First-principles data

At the PBE level, a neutral vacant sulfur site in 2H-zinc sulfide (under -1% of biaxial strain in the (0001) plane, 36-atom cell) shows a mean outward displacement of first-shell atoms from the defect site of -0.216 Å and a maximum displacement of a host atom from its unrelaxed position of 0.538 Å. At the PBE level, Fe2CoPt2Mn2Ni (C2/m) shows an average bond length from Ni to its 12 closest atoms of 2.654 Å and an average bond length from Mn to its 12 closest atoms of 2.654 Å. According to SCAN, zinc blende gallium antimonide (F-43m, No. 216) (remark: doubtful: it includes the strain energy of another functional's geometry) has a heat of formation of -0.15 eV atom⁻¹. Experimentally, it has a formation enthalpy of -41.86 kJ/mol (298 K). At the PBE level, the (110) face of Co2FeAl (P4/mmm, No. 123) (8.1 Å film) shows a net magnetization of 1.25 μB per atom.